{"formula": "Ti6InGaSe", "sg": "#216", "xc": "r2SCAN", "remark": "doubtful: the gap is so narrow that the bands may be inverted", "harmonic average of the effective mass of holes over crystal directions [m0]": 0.526}